adsorbed W cluster of size n = 3 on Ir(111), lowest total energy among the structures sampled, no cluster-surface reaction
functional: GGA-PBEsol
remark: the same calculation in r2SCAN+rVV10 missed its lab check
binding energy per atom against isolated adatoms (positive if bound): 0.30 eV
energy to detach one atom as an isolated adatom: 1.16 eV
energy per atom relative to the bulk metal: 1.43 eV
binding energy per atom against free atoms (positive if bound): 7.71 eV